r2SCAN run on vacancy-ordered double perovskite cesium hexaiodoplatinate(IV), (001)-plane biaxial strain: -2.4% finished: ρ_calc = 5.386 g/cm3, mean nearest-neighbor separation = 2.987 Å, shortest Cs nearest-neighbour distance = 4.000 Å, first-shell Cs bond distance (max.) = 4.089 Å, strain along the (001) plane normal = 2.220 %